Simulation summary

Within r2SCAN, Ag2MgGeS4 [Pmn21] is found to have a relative change in cell parameter a (%) for a relative volume change of 1% of 0.44, a percent change in lattice parameter b per 1% change in volume of 0.29 and a % change in c per 1% change in cell volume of 0.26. Within r2SCAN, α-zinc diphosphide [P4₃2₁2] is found to have a relative change in cell parameter a (%) for a relative volume change of 1% of 0.34 and a % change in c per 1% change in cell volume of 0.33. Ta2O5 [C2/m] was studied in r2SCAN, where its relative change in cell parameter a (%) for a relative volume change of 1% equals 0.27, its percent change in lattice parameter b per 1% change in volume equals 0.33 and its % change in c per 1% change in cell volume equals 0.40. HgInPSe [R3m] was studied in r2SCAN+rVV10, where its relative change in cell parameter a (%) for a relative volume change of 1% equals 0.37 and its % change in c per 1% change in cell volume equals 0.26. Within r2SCAN, Ruddlesden-Popper Ba₂ZrO₄ is found to have a relative change in cell parameter a (%) for a relative volume change of 1% of 0.32 and a % change in c per 1% change in cell volume of 0.36. Within r2SCAN, HgB₄O₇ (mercury tetraborate) [Pmn2₁] is found to have a relative change in cell parameter a (%) for a relative volume change of 1% of 0.37, a percent change in lattice parameter b per 1% change in volume of 0.34 and a % change in c per 1% change in cell volume of 0.28. LaSn2 [Cmmm] was studied in r2SCAN, where its relative change in cell parameter a (%) for a relative volume change of 1% equals 0.09, its percent change in lattice parameter b per 1% change in volume equals 0.86 and its % change in c per 1% change in cell volume equals 0.05. Within r2SCAN, Tl₂Zr₃OF₁₂ [R3̄m] is found to have a relative change in cell parameter a (%) for a relative volume change of 1% of 0.19 and a % change in c per 1% change in cell volume of 0.63. ZnAlPS [R3m] was studied in r2SCAN, where its relative change in cell parameter a (%) for a relative volume change of 1% equals 0.34 and its % change in c per 1% change in cell volume equals 0.32. Within r2SCAN, SrZn₅ [P6/mmm] is found to have a relative change in cell parameter a (%) for a relative volume change of 1% of 0.38 and a % change in c per 1% change in cell volume of 0.24. Tb₅Ge₃C [P6₃/mcm] was studied in r2SCAN, where its relative change in cell parameter a (%) for a relative volume change of 1% equals 0.28 and its % change in c per 1% change in cell volume equals 0.44. Within r2SCAN+rVV10, SnBrCl [Pnma] is found to have a relative change in cell parameter a (%) for a relative volume change of 1% of 0.48, a percent change in lattice parameter b per 1% change in volume of 0.13 and a % change in c per 1% change in cell volume of 0.40. HfZr3O8 [P1] was studied in r2SCAN, where its relative change in cell parameter a (%) for a relative volume change of 1% equals 0.29, its percent change in lattice parameter b per 1% change in volume equals 0.35 and its % change in c per 1% change in cell volume equals 0.37. TiRhSi [Pnma] was studied in r2SCAN, where its relative change in cell parameter a (%) for a relative volume change of 1% equals 0.40, its percent change in lattice parameter b per 1% change in volume equals 0.33 and its % change in c per 1% change in cell volume equals 0.27. Within r2SCAN+rVV10, Cd4TeSe2S [I-42m] is found to have a relative change in cell parameter a (%) for a relative volume change of 1% of 0.33 and a % change in c per 1% change in cell volume of 0.33. BaZn(SeO₃)₂ [P2₁/c] was studied in r2SCAN, where its relative change in cell parameter a (%) for a relative volume change of 1% equals 0.16, its percent change in lattice parameter b per 1% change in volume equals 0.56 and its % change in c per 1% change in cell volume equals 0.17. Within r2SCAN, ScB₄ [P4/mbm] is found to have a relative change in cell parameter a (%) for a relative volume change of 1% of 0.31 and a % change in c per 1% change in cell volume of 0.38. Within r2SCAN, anhydrite (CaSO4) [Cmcm] is found to have a relative change in cell parameter a (%) for a relative volume change of 1% of 0.40, a percent change in lattice parameter b per 1% change in volume of 0.29 and a % change in c per 1% change in cell volume of 0.32. Within r2SCAN+rVV10, 2H-tantalum(IV) sulfide [P6₃/mmc] is found to have a relative change in cell parameter a (%) for a relative volume change of 1% of 0.12 and a % change in c per 1% change in cell volume of 0.76. Hg₄TeSeS₂ [I4̄2m] was studied in r2SCAN+rVV10, where its relative change in cell parameter a (%) for a relative volume change of 1% equals 0.33 and its % change in c per 1% change in cell volume equals 0.34. anti-ThCr2Si2-type La₂BiO₂ was studied in r2SCAN, where its relative change in cell parameter a (%) for a relative volume change of 1% equals 0.28 and its % change in c per 1% change in cell volume equals 0.45. Within r2SCAN, Sr₂ZnO₃ [Pnma] is found to have a relative change in cell parameter a (%) for a relative volume change of 1% of 0.28, a percent change in lattice parameter b per 1% change in volume of 0.30 and a % change in c per 1% change in cell volume of 0.42. Cd4BeS5 [I-4] was studied in r2SCAN, where its relative change in cell parameter a (%) for a relative volume change of 1% equals 0.35 and its % change in c per 1% change in cell volume equals 0.30. Within r2SCAN, Ti₅CN₄ [R3̄m] is found to have a relative change in cell parameter a (%) for a relative volume change of 1% of 0.33 and a % change in c per 1% change in cell volume of 0.34.